Q: What does MACE-MPA-0+D3(BJ) (machine-learned potential) give for BiSbTe2Br2 [Pm]?
A: The highest zone-centre vibration of the computed cell is 172.4 cm⁻¹ and the energy of mixing from SbTeBr and BiTeBr in the P21/m structure is 0.814 meV/atom.

Q: What does HSE06 give for Pb3STeSe [C2/m]?
A: The highest zone-centre vibration of the computed cell is 190.7 cm⁻¹ and the energy of mixing from Pb3STe2 and Pb3SSe2 in the P-3m1 structure is 13.95 meV/atom.

Q: What does HSE06 give for Bi<sub>7</sub>Sb [R3m]?
A: The highest zone-centre vibration of the computed cell is 131.8 cm⁻¹ and the energy of mixing from Bi and Sb in the R-3m structure is 0.921 meV/atom.

Q: What does HSE06 give for ordered Mo<sub>0.25</sub>W<sub>0.75</sub>O<sub>3</sub> [Cm]?
A: The highest zone-centre vibration of the computed cell is 1074 cm⁻¹.

Q: What does PBEsol give for SrMgO<sub>2</sub> [I4<sub>1</sub>/amd]?
A: The highest zone-centre vibration of the computed cell is 473.0 cm⁻¹.

Q: What does HSE06 give for LaAgTe<sub>2</sub> [P2<sub>1</sub>2<sub>1</sub>2<sub>1</sub>]?
A: The highest zone-centre vibration of the computed cell is 167.2 cm⁻¹.

Q: What does PET-OMat-S (machine-learned potential) give for Zn3Al [Pm-3m]?
A: The highest zone-centre vibration of the computed cell is 238.6 cm⁻¹.

Task: estimate the r²SCAN result for Cs<sub>2</sub>MgI<sub>4</sub> [I4/mmm].
Answer: highest zone-centre vibration of the computed cell 174.7 cm⁻¹

Task: estimate the PBEsol result for Mo<sub>6</sub>BGe<sub>2</sub> [P-31m].
Answer: highest zone-centre vibration of the computed cell 708.7 cm⁻¹

Task: estimate the r²SCAN result for Ni<sub>4</sub>SnSiO<sub>8</sub> [F-43m].
Answer: highest zone-centre vibration of the computed cell 769.0 cm⁻¹, largest spin moment on one atom 1.670 μB and energy of mixing from Ni2SiO4 and Ni2SnO4 in the Fd-3m structure 21.73 meV/atom

Task: estimate the PET-OMat-S (machine-learned potential) result for L10 MnPd [P4/mmm] (+3% uniaxial strain along [001], other dimensions held) (remark: doubtful: it relaxed to a cell whose proportions differ from the given one's by over 8%).
Answer: highest zone-centre vibration of the computed cell 198.8 cm⁻¹, energy relative to the unstrained cell 5.652 meV/atom and uniaxial stress, positive in tension 3.860 GPa

Task: estimate the LDA result for HgTe [P4<sub>2</sub>/mnm].
Answer: highest zone-centre vibration of the computed cell 145.8 cm⁻¹

Q: What does LDA give for RhPI<sub>2</sub> [P3m1]?
A: The highest zone-centre vibration of the computed cell is 441.5 cm⁻¹.

Task: estimate the PET-OMAD-S (machine-learned potential) result for SrSn<sub>2</sub>As<sub>2</sub> [C2/m].
Answer: highest zone-centre vibration of the computed cell 184.0 cm⁻¹

Q: What does r²SCAN give for K<sub>2</sub>ZrClI<sub>3</sub>Br<sub>2</sub> [Cm]?
A: The highest zone-centre vibration of the computed cell is 292.7 cm⁻¹.

Q: What does PET-OMat-S (machine-learned potential) give for Sc<sub>3</sub>Pd [Immm]?
A: The highest zone-centre vibration of the computed cell is 237.6 cm⁻¹.

Task: estimate the MACE-MPA-0 (machine-learned potential) result for PtAu<sub>2</sub>Al [I4/mcm].
Answer: highest zone-centre vibration of the computed cell 270.0 cm⁻¹

Q: What does LDA give for Ag<sub>2</sub>GeTe<sub>2</sub>S [Cmc2<sub>1</sub>]?
A: The highest zone-centre vibration of the computed cell is 311.5 cm⁻¹.

Q: What does PBEsol give for Be<sub>2</sub>SiGeP<sub>3</sub>Sb [P1]?
A: The highest zone-centre vibration of the computed cell is 597.0 cm⁻¹, the energy of mixing from Be2Ge2P3Sb and Be2Si2P3Sb in the C2 structure is 0.309 meV/atom, the shear modulus (Hill average) is 58.55 GPa, the Young's modulus (Hill average) is 142.2 GPa, the Poisson's ratio (Hill average) is 0.214 and the longitudinal speed of sound in a polycrystal is 6.566 km/s.

Q: What does PET-OMat-S (machine-learned potential) give for Ni<sub>3</sub>Sb [P6<sub>3</sub>/mmc]?
A: The highest zone-centre vibration of the computed cell is 251.7 cm⁻¹.

Q: What does r²SCAN give for Sr2LuAsO6 [Fm-3m]?
A: The highest zone-centre vibration of the computed cell is 815.5 cm⁻¹.

Task: estimate the HSE06 result for Ba<sub>8</sub>SiGe<sub>3</sub>O<sub>16</sub> [Pm].
Answer: highest zone-centre vibration of the computed cell 909.8 cm⁻¹ and energy of mixing from Ba2SiO4 and Ba2GeO4 in the Pnma structure 2.149 meV/atom

Task: estimate the HSE06 result for TaNiCo<sub>4</sub> [F-43m] (remark: doubtful: the run may have ended in a false, metastable or unconverged electronic or spin state).
Answer: highest zone-centre vibration of the computed cell 383.0 cm⁻¹

Q: What does PBEsol give for CaIn<sub>2</sub>Sb [C2/m] (remark: doubtful: the k-mesh, or the interpolation on it, may be too coarse)?
A: The highest zone-centre vibration of the computed cell is 184.6 cm⁻¹.

Q: What does PBEsol give for Cs<sub>4</sub>GaI<sub>5</sub> [I4]?
A: The highest zone-centre vibration of the computed cell is 108.3 cm⁻¹.

Q: What does MACE-MPA-0 (machine-learned potential) give for MgY<sub>2</sub>InO [P4/mmm]?
A: The highest zone-centre vibration of the computed cell is 376.0 cm⁻¹.

Q: What does HISS give for BaNbNO<sub>2</sub> [P4mm]?
A: The highest zone-centre vibration of the computed cell is 996.9 cm⁻¹.

Q: What does MACE-MPA-0 (machine-learned potential) give for Sr<sub>2</sub>MoH<sub>2</sub> [Fmmm]?
A: The highest zone-centre vibration of the computed cell is 952.4 cm⁻¹.

Task: estimate the HSE06 result for CdZn5STe4Se [Cm].
Answer: highest zone-centre vibration of the computed cell 290.2 cm⁻¹ and energy of mixing from CdZn5SSe5 and CdZn5STe5 in the Cm structure 10.54 meV/atom

Task: estimate the r²SCAN result for KAgAcScSe<sub>4</sub> [P2/m].
Answer: highest zone-centre vibration of the computed cell 232.8 cm⁻¹

Task: estimate the HSE06 result for Ba<sub>2</sub>HgSOBr<sub>2</sub> [Cm].
Answer: highest zone-centre vibration of the computed cell 544.7 cm⁻¹

Q: What does MACE-MPA-0 (machine-learned potential) give for ordered Rb<sub>0.25</sub>Li<sub>1.75</sub>O [P-43m]?
A: The highest zone-centre vibration of the computed cell is 566.6 cm⁻¹.